| Crystal | Symmetry | Functional | Remark | Formation enthalpy [eV/atom] |
|---|---|---|---|---|
| HgGeS | P3m1 | r2SCAN+SOC | doubtful: it includes the strain energy of another functional's geometry | -0.13 |
| Ge8S3SeTe4 | Cm | PET-OMat-S (machine-learned potential) | - | -0.14 |
| RbLiH2BrCl3 | P1 | DFT-HSE06 | - | -1.21 |
| Sc4SbTe3 | I4/mmm | DFT (LDA) | doubtful: it includes the strain energy of another functional's geometry | -1.20 |
| Mg4Sc5Al | P4/mmm | DFT-HSE06 | doubtful: it includes the strain energy of another functional's geometry | -0.15 |
| YbNiGa | Pnma | DFT-r2SCAN | doubtful | -0.56 |
| Zn4TeS3 | P-43m | DFT-PBEsol | - | -0.66 |
| Ru2Cu7Al3 | P3m1 | DFT-HSE06 | - | -0.17 |